Calculated properties

DD-r²SCAN run on bixbyite In2O3 (#206), substitutional Au on the In site, on In bonded to 6 O at 2.18 Å on average, magnetization 0 μB per cell at charge +2 and 1 μB per cell at charge +1 (remark: one charge is never the lowest (negative U); the host also self-traps holes; such values missed their lab check) finished: E_em for hole capture at q = +1 (vertical, if radiative) = 0.43 eV, E_abs for hole photoemission to the valence band from q = +2 (vertical) = 3.15 eV
DD-r²SCAN run on β-SiC, C self-interstitial, total magnetic moment 0 μB for q = +2 and 1 μB for q = +1 (remark: a lower electronic state was found; such barriers missed their lab check, and real ones can be far lower) finished: Marcus-theory energy barrier to electron capture, initial charge +2 = 0.35 eV, height of the crossing point above the initial-state minimum in the configuration coordinate diagram, hole capture at q = +1 = 0.18 eV, Marcus barrier for hole capture in charge state +1 = 0.14 eV
r²SCAN with half a core hole run on amorphous indium zinc oxide with an atomic In:Zn ratio of 5:1, O atom (neighbours In at 2.05 Å (which has 4 O), In at 2.07 Å (5 O), In at 2.11 Å (5 O); 2.75 Å from the defect) at an O vacancy (charge 0; the missing O was bonded to 3 In; nearest metals In at 1.9 Å, In at 2.5 Å, In at 2.5 Å, In at 3.1 Å and In at 3.3 Å) (remark: such values missed their lab check; a learned potential made the glass; it may ionize in a larger cell) finished: E_onset(with defect) − E_onset(without defect) for the same atom's O K-edge absorption = -0.45 eV, O K-edge XAS spectral centroid relative to that of the same atom in the absence of the defect = 0.01 eV
DD-r²SCAN run on monoclinic ZrO2, substitutional Pt on the Zr site, total magnetic moment 1 μB for q = +1 and 0 μB for q = 0 (remark: such values missed their lab check) finished: emission FWHM at 0 K for electron capture in charge state +1 = 0.52 eV
RPBE run on YCoGe2 (#63) (remark: not checked against measurements) finished: ħ²ω_p² (Drude, E ∥ a) = 22.0 eV², square of the intraband plasma energy along the b axis = 7.23 eV², squared Drude plasma frequency (ħω_p)² along c = 29.1 eV²
DFT-r2SCAN run on amorphous indium gallium oxide with an atomic In:Ga ratio of 3:1, O atom (bonded to 3 In; to 4 In without the defect; 2.81 Å from the defect) at an O vacancy holding one H (charge -1; as H on metal; the missing O was bonded to 4 In; nearest metals In at 2.0 Å, In at 2.3 Å, In at 2.3 Å, In at 2.3 Å and In at 3.6 Å) (remark: such values missed their lab check; a learned potential made the glass; it may ionize in a larger cell; metals trap two of the electrons, and in HSE06 such forms are almost never as stable as charge +1) finished: NQCC C_Q for ¹⁷O = 3.04 MHz, asymmetry parameter of the nuclear quadrupole interaction = 0.27
ωB97M-V with measured sublimation enthalpies run on reaction 1/2 [RhCl(PF3)2]2(g) + 1/10 Si2H6(g) → Rh(s) + 2 PF3(g) + 1/5 SiCl2(g) + 3/5 HCl(g) (remark: this method missed its lab check) finished: reaction enthalpy at 298 K = 0.59 eV
r²SCAN+rVV10 on rescaled r²SCAN geometries run on Ta2N (#162), B bound to the Ta vacancy, B coordination: 5 Ta + 2 N, vacancy E_f included, reference states: α-B (rhombohedral) and pure Ta (remark: not checked against measurements; a site further from the vacancy may bind it more) finished: dissolution energy neglecting zero-point vibrations = 2.73 eV